First-principles data

Task: estimate the DFT-PBE result for a slab model of the (111) surface of InLa₃ (roughly 9 Å in thickness, outermost In sites occupied by Sn).
Answer: mean distance to the nearest neighbour 3.432 Å, height between the outermost atoms 5.887 Å and distance from a replaced site to the nearest atom of the rest of the film 3.459 Å

Task: estimate the DFT-PBEsol result for a CrNbGe(101̄0) slab (P6̄2m) (17.4-Å-thick slab) (remark: doubtful).
Answer: mean distance to the nearest neighbour 2.494 Å, distance between the film's outermost nuclei 15.84 Å and shortest distance between two atoms 2.359 Å

Q: What does DFT-PBEsol give for the (010) surface of VNbO4 (P21/c) (9.4 Å film)?
A: The mean distance to the nearest neighbour is 1.887 Å, the distance between the film's outermost nuclei is 9.112 Å and the shortest distance between two atoms is 1.793 Å.

Q: What does DFT-PBEsol give for a CoFeB(010) slab (Ima2) (5.0-Å-thick slab)?
A: The mean distance to the nearest neighbour is 1.992 Å, the distance between the film's outermost nuclei is 4.047 Å and the shortest distance between two atoms is 1.880 Å.

Task: estimate the DFT-PBEsol result for an AlCdCuMn(110) slab (P4mm) (8.0-Å-thick slab).
Answer: mean distance to the nearest neighbour 2.564 Å, distance between the film's outermost nuclei 6.360 Å and shortest distance between two atoms 2.470 Å

Q: What does DFT-PBEsol give for a (001) film of PtAs2 (about 11 Å thick, with Bi for the outermost As)?
A: The mean distance to the nearest neighbour is 2.529 Å, the height between the outermost atoms is 9.522 Å and the distance from a replaced site to the nearest atom of the rest of the film is 2.745 Å.

Task: estimate the DFT-PBE result for the (001) surface of Zr2Ag (I4/mmm) (6.1 Å film).
Answer: mean distance to the nearest neighbour 2.981 Å, distance between the film's outermost nuclei 3.776 Å and shortest distance between two atoms 2.981 Å

Q: What does DFT-PBEsol give for a VTiO₄(100) slab (Cmmm) (12.9-Å-thick slab)?
A: The mean distance to the nearest neighbour is 1.835 Å, the distance between the film's outermost nuclei is 12.56 Å and the shortest distance between two atoms is 1.738 Å.

Task: estimate the DFT-PBE result for the (001) surface of Ni3Cd2Sn2 (C2/m) (9.8 Å film).
Answer: mean distance to the nearest neighbour 2.565 Å, distance between the film's outermost nuclei 8.252 Å and shortest distance between two atoms 2.475 Å

Q: What does DFT-PBEsol give for the (0001) surface of trigonal Te (P3121) (11.9 Å film)?
A: The mean distance to the nearest neighbour is 3.047 Å, the distance between the film's outermost nuclei is 9.564 Å and the shortest distance between two atoms is 3.045 Å.

Task: estimate the DFT-r2SCAN result for a β-GaN(110) slab (6.4-Å-thick slab).
Answer: mean distance to the nearest neighbour 1.882 Å, distance between the film's outermost nuclei 4.814 Å and shortest distance between two atoms 1.842 Å

Q: What does DFT-PBEsol give for an AlGa₂As₃(100) slab (Imm2) (8.1-Å-thick slab)?
A: The mean distance to the nearest neighbour is 2.446 Å, the distance between the film's outermost nuclei is 6.566 Å and the shortest distance between two atoms is 2.430 Å.

Task: estimate the DFT-PBE result for a slab model of the (110) surface of CdMg (roughly 8 Å in thickness, outermost Cd sites occupied by Ca).
Answer: mean distance to the nearest neighbour 2.967 Å, height between the outermost atoms 7.687 Å and distance from a replaced site to the nearest atom of the rest of the film 3.115 Å

Task: estimate the DFT-r2SCAN result for a HfSi₄C₅(100) slab (I4̄) (7.1-Å-thick slab).
Answer: mean distance to the nearest neighbour 1.853 Å, distance between the film's outermost nuclei 6.236 Å and shortest distance between two atoms 1.762 Å

Q: What does DFT-PBEsol give for a NiRuSi₄(101) slab (P4/mmm) (9.5-Å-thick slab)?
A: The mean distance to the nearest neighbour is 2.333 Å, the distance between the film's outermost nuclei is 7.728 Å and the shortest distance between two atoms is 2.281 Å.

Task: estimate the DFT-PBE result for a ZrHf₃N₄(100) slab (Imm2) (6.3-Å-thick slab).
Answer: mean distance to the nearest neighbour 2.139 Å, distance between the film's outermost nuclei 4.730 Å and shortest distance between two atoms 2.063 Å

Task: estimate the rev-vdW-DF2 result for a freestanding sheet of 1T-FeCl₂ (thickness of 2 layers).
Answer: mean distance to the nearest neighbour 2.450 Å, height between the outermost atoms 8.695 Å and mean spacing of the layers 5.872 Å

Q: What does DFT (LDA) give for a freestanding sheet of Fe₄SeS₃?
A: The mean distance to the nearest neighbour is 2.145 Å, the height between the outermost atoms is 2.582 Å, the lattice constant a is 5.006 Å, the mean distance from S to its 4 nearest neighbours is 2.129 Å and the mean distance from Se to its 4 nearest neighbours is 2.268 Å.

Task: estimate the DFT-r2SCAN result for a gamma-P₃N₅(100) slab (3.9-Å-thick slab).
Answer: mean distance to the nearest neighbour 1.556 Å, distance between the film's outermost nuclei 2.847 Å and shortest distance between two atoms 1.135 Å

Task: estimate the PBE+D3(BJ) result for a sheet of Hf2ZrNb2S10 (Cm) (1 layer).
Answer: mean distance to the nearest neighbour 2.506 Å, height between the outermost atoms 3.125 Å, lattice constant a 3.506 Å and lattice constant b 30.41 Å

Task: estimate the DFT-PBEsol result for a Ga₂AsP(010) slab (Cm) (5.9-Å-thick slab).
Answer: mean distance to the nearest neighbour 2.357 Å, distance between the film's outermost nuclei 4.449 Å and shortest distance between two atoms 2.304 Å

Q: What does PBE+D3(BJ) give for a freestanding sheet of Zn₂PBr (R3m) (thickness of 4 layers)?
A: The mean distance to the nearest neighbour is 2.363 Å, the height between the outermost atoms is 24.02 Å and the mean spacing of the layers is 6.793 Å.

Q: What does DFT-r2SCAN give for an YKS₂(112̄0) slab (R3̄m) (10.1-Å-thick slab)?
A: The mean distance to the nearest neighbour is 2.788 Å, the distance between the film's outermost nuclei is 8.514 Å and the shortest distance between two atoms is 2.605 Å.

Q: What does r2SCAN+D3(BJ) give for a freestanding sheet of TaHfTe₄ (P2/m) (thickness of 4 layers)?
A: The mean distance to the nearest neighbour is 2.818 Å, the height between the outermost atoms is 23.96 Å and the mean spacing of the layers is 6.790 Å.

Task: estimate the DFT-PBE result for a wurtzite CdS(101̄0) slab (14.6-Å-thick slab).
Answer: mean distance to the nearest neighbour 2.518 Å, distance between the film's outermost nuclei 12.49 Å and shortest distance between two atoms 2.431 Å

Q: What does DFT-PBE give for a Be₃MgO₄(112̄0) slab (P3m1) (7.2-Å-thick slab)?
A: The mean distance to the nearest neighbour is 1.641 Å, the distance between the film's outermost nuclei is 6.445 Å and the shortest distance between two atoms is 1.524 Å.

Q: What does DFT-r2SCAN give for a PdTh(001) slab (Pnma) (5.8-Å-thick slab)?
A: The mean distance to the nearest neighbour is 2.825 Å, the distance between the film's outermost nuclei is 4.504 Å and the shortest distance between two atoms is 2.808 Å.

Q: What does DFT-PBE give for the (100) surface of In2AlAs3 (I-4m2) (4.3 Å film)?
A: The mean distance to the nearest neighbour is 2.532 Å, the distance between the film's outermost nuclei is 2.832 Å and the shortest distance between two atoms is 2.420 Å.

Q: What does DFT-PBEsol give for a TaSi₃C₂Ge₂(112̄0) slab (P3m1) (6.7-Å-thick slab)?
A: The mean distance to the nearest neighbour is 2.025 Å, the distance between the film's outermost nuclei is 6.800 Å and the shortest distance between two atoms is 1.812 Å.

Q: What does r2SCAN+D3(BJ) give for a sheet of 3R-MoSSe (R3m) (2 layers)?
A: The mean distance to the nearest neighbour is 2.446 Å, the height between the outermost atoms is 9.573 Å and the mean spacing of the layers is 6.362 Å.

Task: estimate the DFT-PBEsol result for an orthorhombic NiSi(100) slab (Pnma) (7.7-Å-thick slab).
Answer: mean distance to the nearest neighbour 2.262 Å, distance between the film's outermost nuclei 6.759 Å and shortest distance between two atoms 2.227 Å

Q: What does DFT-PBE give for a slab model of the (101̄0) surface of Ti (roughly 13 Å in thickness, outermost Ti sites occupied by Ta)?
A: The mean distance to the nearest neighbour is 2.810 Å, the height between the outermost atoms is 10.49 Å and the distance from a replaced site to the nearest atom of the rest of the film is 2.773 Å.